{"compound": "VSrP2O8", "space_group": "C2/m", "method": "GGA-PBEsol", "calculated E_g [eV]": 0.00}
{"compound": "ZrSc2Ba3SO8", "space_group": "C2/m", "method": "MACE-MPA-0 (machine-learned potential)", "isotropic shear modulus μ (Hill approximation) [GPa]": 52.38, "Hill-averaged Young's modulus [GPa]": 136.5, "maximum zone-centre vibrational frequency of the computational cell [cm-1]": 685.5, "ν_VRH": 0.303, "polycrystalline longitudinal elastic wave velocity v_l [km s⁻¹]": 5.969, "shear sound speed (polycrystalline) [km s⁻¹]": 3.174}
{"compound": "PbSi3Ge8", "space_group": "P1", "method": "PET-OMat-S (machine-learned potential)", "cell volume per atom [Å³ per atom]": 24.2}
{"compound": "ordered Nb0.5Ta0.5Al5", "space_group": "P312", "method": "PET-OMat-S (machine-learned potential)", "remark": "without LO-TO splitting", "top zone-centre optical mode [cm-1]": 347}
{"compound": "Sc2HfCu", "space_group": "P4/mmm", "system": "+1% uniaxial strain along [001], other dimensions held", "method": "r²SCAN", "mean nearest-neighbour distance [angstrom]": 2.909, "d_min(Sc–first shell) [angstrom]": 2.824, "largest Sc–ligand distance in the first coordination shell [angstrom]": 3.446}
{"compound": "PbCa4O5", "space_group": "I4/m", "method": "DFT-LDA", "calculated min. direct gap [eV]": 2.587}
{"compound": "GaFe5", "space_group": "C2/m", "system": "+2.4% strain along the [010] axis, no transverse cell relaxation", "method": "GGA-PBEsol", "DOS within ~0.2 eV of E_F [states/eV per atom]": 0.616, "spin polarisation near the Fermi level [%]": 8.18, "largest single-site spin moment (m_max) [μB]": 2.321, "energy relative to the unstrained structure [meV per atom]": 6.681, "tension-positive uniaxial stress [GPa]": 7.899}
{"compound": "Ti2HfC2N", "space_group": "P3m1", "method": "vdW-DF3-opt2", "DOS within ~0.2 eV of E_F [states/eV per atom]": 0.219}